First-principles data

a 4-layer stack of InSe in AbbA BccB CaaC AbbA stacking, sites lettered from the bottom, anions in capitals, doped by two symmetric gates, carriers at 300 K, atoms held fixed by r²SCAN+rVV10 (remark: not checked against measurements) => fraction of the added charge held by layer 1 from the bottom with the stack doped to 0.3×10¹³ electrons per cm² 0.19, fraction of the added charge held by layer 2 from the bottom with the stack doped to 0.3×10¹³ electrons per cm² 0.29, fraction of the added charge held by layer 3 from the bottom with the stack doped to 0.3×10¹³ electrons per cm² 0.30, fraction of the added charge held by layer 4 from the bottom with the stack doped to 0.3×10¹³ electrons per cm² 0.21, fraction of the added charge held by layer 1 from the bottom with the stack doped to 1×10¹³ electrons per cm² 0.20, fraction of the added charge held by layer 2 from the bottom with the stack doped to 1×10¹³ electrons per cm² 0.28
Janus MoSSe homobilayer with atomic sequence Se-Mo-S-S-Mo-Se and stacking sequence AbA BcB from bottom to top, notation starts at the bottom, capitals mark anions, charge added by symmetric dual gating, carriers thermalized at 300 K, structure kept fixed by DFT-LDA (remark: not checked against measurements) => fraction of the added charge held by layer 1 from the bottom with the stack doped to 0.3×10¹³ electrons per cm² 0.65, fraction of the added charge held by layer 2 from the bottom with the stack doped to 0.3×10¹³ electrons per cm² 0.35, fraction of the added charge held by layer 1 from the bottom with the stack doped to 1×10¹³ electrons per cm² 0.64, fraction of the added charge held by layer 2 from the bottom with the stack doped to 1×10¹³ electrons per cm² 0.36, fraction of the added charge held by layer 1 from the bottom with the stack doped to 3×10¹³ electrons per cm² 0.61, fraction of the added charge held by layer 2 from the bottom with the stack doped to 3×10¹³ electrons per cm² 0.39